DFT results

Compound	Space group	Case	Theory	Remark	Result
rutile SnO2	P42/mnm	F_O-In_Sn associate, charge +1, spin 1/2, about Cs symmetry, nucleus: F with 2 Sn at 2.16 to 2.17 Å and 1 In at 2.32 Å, part of the defect, 3.33 Å from the atom with the most spin	DD-PBE0 on HSE06 geometries	-	isotropic part of the fluorine-19 hyperfine coupling -3.54 MHz; axial component b of the fluorine-19 hyperfine interaction (A∥ = a_iso + 2b) 1.15 MHz; spin density integrated over the atom's Voronoi cell -0.001 electrons
o-HfO2	Pca21	F_O-F_O associate, charge -1, spin 1/2, on the O site with 3 Hf at a mean 2.10 Å and the O site with 4 Hf at a mean 2.18 Å, about C1 symmetry, nucleus: F with 3 Hf at 2.12 to 2.30 Å, 1 F at 2.24 Å and 2 O at 2.32 to 2.43 Å, part of the defect, 3.28 Å from the atom with the most spin	PBEsol on HSE06 geometries	this charge is never the stable one; the electron may be partly the host's own; in a test radical the isotropic part was over 25% off the all-electron value	isotropic part of the fluorine-19 hyperfine coupling 59.2 MHz; axial component b of the fluorine-19 hyperfine interaction (A∥ = a_iso + 2b) 10.3 MHz
HfZrO4	Pc	F_O-Ga_Hf associate, polar orthorhombic phase, Hf and Zr in alternate (001) planes, charge -1, spin 1/2, on the O site with 2 Hf and 1 Zr at a mean 2.11 Å, about C1 symmetry, nucleus: F with 1 Hf at 2.07 Å and 1 Zr at 2.20 Å, part of the defect, 2.54 Å from the atom with the most spin	r2SCAN on HSE06 geometries	this charge is never the stable one; in a test radical the isotropic part was over 25% off the all-electron value	isotropic part of the fluorine-19 hyperfine coupling 294 MHz; axial component b of the fluorine-19 hyperfine interaction (A∥ = a_iso + 2b) 30.3 MHz
zircon-type HfSiO4	-	F_O-Ti_Hf associate, charge 0, spin 1/2, about Cs symmetry, nucleus: F with 1 Si at 1.65 Å and 1 Hf at 2.23 Å, part of the defect, 2.77 Å from the atom with the most spin	DD-PBE0 on HSE06 geometries	-	isotropic part of the fluorine-19 hyperfine coupling 93.4 MHz; axial component b of the fluorine-19 hyperfine interaction (A∥ = a_iso + 2b) 14.5 MHz; spin density integrated over the atom's Voronoi cell 0.017 electrons
GaN	-	As_N-F_i associate, charge 0, spin 1/2, about Cs symmetry, nucleus: F with 3 Ga at 2.04 to 2.15 Å and 1 As at 2.15 Å, part of the defect, 2.15 Å from the atom with the most spin	r2SCAN on HSE06 geometries	this charge is never the stable one; in a test radical the isotropic part was over 25% off the all-electron value	isotropic part of the fluorine-19 hyperfine coupling 525 MHz; axial component b of the fluorine-19 hyperfine interaction (A∥ = a_iso + 2b) 233 MHz
zinc-blende SiGe	-	B_Si-F_i associate, an ordered alloy, charge -1, spin 1/2, about C3v symmetry, nucleus: F with 1 B at 1.43 Å, part of the defect, 2.2 Å from the atom with the most spin	PBEsol on HSE06 geometries	this charge is never the stable one; probably depends on the cell's size; in a test radical the isotropic part was over 25% off the all-electron value	isotropic part of the fluorine-19 hyperfine coupling 266 MHz; axial component b of the fluorine-19 hyperfine interaction (A∥ = a_iso + 2b) 14.6 MHz